First-principles data

| crystal | space group | functional | remark | log moment slope with log volume | hydrostatic bulk modulus [GPa] |
|---|---|---|---|---|---|
| monoclinic Ti8VBi2 | C2/m, #12 | DFT (r2SCAN) | - | 4.10 | 92.9 |
| orthorhombic YMn2GeN | Cmcm, #63 | DFT (r2SCAN) | - | 1.06 | 101 |
| monoclinic Ti4Co2AgIn4 | P2/m, #10 | DFT (r2SCAN) | - | 3.16 | 105 |
| CoIr | I41/amd | DFT (r2SCAN) | - | 1.46 | 261 |
| monoclinic Mn2AgAu8 | C2/m, #12 | DFT (r2SCAN) | - | 0.28 | 134 |
| orthorhombic Y3Co2Ga9 | Immm, #71 | DFT (r2SCAN) | - | 2.48 | 95.3 |
| orthorhombic Fe2Co | Cmcm, #63 | DFT (r2SCAN) | - | 0.40 | 196 |
| tetragonal MnAg3Au4 | I4/mmm, #139 | DFT (r2SCAN) | - | 0.16 | 125 |
| monoclinic Co2P5O15 | P2/c, #13 | r2SCAN+U | - | 0.02 | 71.4 |
| SrMgPdGa | R3m | DFT (r2SCAN) | - | 1.56 | 44.0 |
| monoclinic Ba2FeV2O9 | P2_1/m, #11 | r2SCAN+U | - | 0.05 | 51.6 |
| monoclinic Cu2NiS3 | Cc, #9 | DFT (r2SCAN) | - | 2.92 | 89.6 |
| Sm2Cr2Fe15 | R-3m | DFT (r2SCAN) | 4f moments left out | 0.60 | 133 |
| monoclinic Y3ZnAl3 | C2/m, #12 | DFT (r2SCAN) | - | -0.12 | 69.7 |
| tetragonal La4Ag | I4/mmm, #139 | DFT (r2SCAN) | - | 0.86 | 33.1 |
| monoclinic GaTi2Te4 | C2/m, #12 | r2SCAN+rVV10 | - | -1.14 | 30.6 |
| orthorhombic FeRh4Zn3 | Pmmm, #47 | DFT (r2SCAN) | - | 0.54 | 199 |
| tetragonal Cr5MnSi2 | P-4m2, #115 | DFT (r2SCAN) | - | 6.33 | 132 |
| ZrFeAl3 | Pnma | DFT (r2SCAN) | - | 1.53 | 108 |
| TiNiRuGa | F-43m | DFT (r2SCAN) | - | 3.38 | 200 |
| orthorhombic Zr2MnIn | Pmma, #51 | DFT (r2SCAN) | - | 0.78 | 93.8 |
| rhombohedral Sr2LaIrO6 | R-3, #148 | DFT (r2SCAN) | - | 0.04 | 128 |
| hexagonal Ti3Fe3Ge2Si | P-62m, #189 | DFT (r2SCAN) | - | 2.03 | 148 |
| tetragonal Cu6NbO8 | I422, #97 | DFT (r2SCAN) | - | 1.74 | 128 |